Computed values

| formula | symmetry | method | result |
|---|---|---|---|
| Sr2LaRhO6 | P21/c | r²SCAN | ρλ figure of merit along the worst transport axis 82.8 ×10⁻¹⁶ Ω m²; transport spin polarization -100 % |
| monoclinic Ag2MgZn4 | Cm, No. 8 | r²SCAN | ρλ figure of merit along the worst transport axis 16.2 ×10⁻¹⁶ Ω m² |
| hexagonal HfN | P63/mmc, No. 194 | r²SCAN | ρλ figure of merit along the worst transport axis 56.6 ×10⁻¹⁶ Ω m² |
| Ca3Cu4Si2 | C2/m | r²SCAN | ρλ figure of merit along the worst transport axis 73.0 ×10⁻¹⁶ Ω m² |
| orthorhombic Pd4Sr2Zn5 | Fmmm, No. 69 | r²SCAN | ρλ figure of merit along the worst transport axis 37.1 ×10⁻¹⁶ Ω m² |
| trigonal Al2La3NiO9 | P-3m1, No. 164 | r2SCAN+U | ρλ figure of merit along the worst transport axis 573 ×10⁻¹⁶ Ω m²; transport spin polarization 100 % |
| NbVMnNi9 | R3m | r²SCAN | ρλ figure of merit along the worst transport axis 56.1 ×10⁻¹⁶ Ω m²; transport spin polarization 28 % |
| CaCo3As2 | C2/m | r²SCAN | ρλ figure of merit along the worst transport axis 43.9 ×10⁻¹⁶ Ω m²; transport spin polarization 83 % |
| tetragonal MgPd6W | P4/mmm, No. 123 | r²SCAN | ρλ figure of merit along the worst transport axis 66.3 ×10⁻¹⁶ Ω m² |
| monoclinic Ge4La3Ru2 | C2/m, No. 12 | r²SCAN | ρλ figure of merit along the worst transport axis 49.0 ×10⁻¹⁶ Ω m² |
| tetragonal GePd2SiY | I4mm, No. 107 | r²SCAN | ρλ figure of merit along the worst transport axis 15.1 ×10⁻¹⁶ Ω m² |
| orthorhombic IrLa2Y | Pnma, No. 62 | r²SCAN | ρλ figure of merit along the worst transport axis 34.7 ×10⁻¹⁶ Ω m²; transport spin polarization 6 % |
| tetragonal Ge2LaMgPd | I-4m2, No. 119 | r²SCAN | ρλ figure of merit along the worst transport axis 24.5 ×10⁻¹⁶ Ω m² |
| AgZn7Al12 | R-3 | r²SCAN | ρλ figure of merit along the worst transport axis 11.0 ×10⁻¹⁶ Ω m² |
| tetragonal Fe2Ge2U | I4/mmm, No. 139 | r²SCAN | ρλ figure of merit along the worst transport axis 18.1 ×10⁻¹⁶ Ω m²; transport spin polarization 51 % |
| Pu2RuPb | P4/mmm | r²SCAN | ρλ figure of merit along the worst transport axis 42.9 ×10⁻¹⁶ Ω m² |